{"formula": "Fe₂CuBa₂F₁₄", "sg": "P-1", "xc": "r2SCAN+U", "2p orbital population per F atom (occupied states)": 5.6, "barycentre of the filled part of the F 2p band referenced to the valence band edge E_v [eV]": -2.71}